* monoclinic hafnium dioxide, In-on-Hf substitution next to a Lu-on-Hf substitution (In_Hf–Lu_Hf), charge -1, spin 1/2, about C1 symmetry, nucleus: O with 2 Hf at 2.01 to 2.03 Å and 1 Lu at 2.25 Å, 2.79 Å from the atom with the most spin: DD-PBE0 on HSE06 geometries (remark: this charge is never the stable one) isotropic hyperfine parameter a for ¹⁷O -2.82 MHz, ¹⁷O dipolar hyperfine coupling T (A∥ = a_iso + 2T) -4.55 MHz, ¹⁷O NQCC 1.05 MHz, ∫(ρ↑ − ρ↓) dV over the atom's Voronoi cell 0.024 electrons
* monoclinic ZrO2 (P21/c), Al on Zr's site next to Hf on Zr's site, charge 0, spin 1/2, about C1 symmetry, nucleus: O with 1 Al at 1.85 Å and 2 Zr at 2.04 to 2.16 Å, 2.68 Å from the atom with the most spin: PBEsol on HSE06 geometries (remark: a lower, rearranged state exists) isotropic hyperfine parameter a for ¹⁷O -5.85 MHz, ¹⁷O dipolar hyperfine coupling T (A∥ = a_iso + 2T) -11.8 MHz, ¹⁷O NQCC -0.82 MHz, ∫(ρ↑ − ρ↓) dV over the atom's Voronoi cell 0.075 electrons